CsF2 [I4/mmm] was studied in DFT (PBEsol), where its V/N equals 20.4 Å³ per atom.